Q: What does optB88-vdW//rev-vdW-DF2 give for IrO(chd) adsorbed on Ir(100) (chd: 1,3-cyclohexadiene) (remark: the same calculation in rev-vdW-DF2 missed its lab check)?
A: The formation energy (against Ir(s), CH4(g), H2O(g) and H2(g)) is 4.95 eV.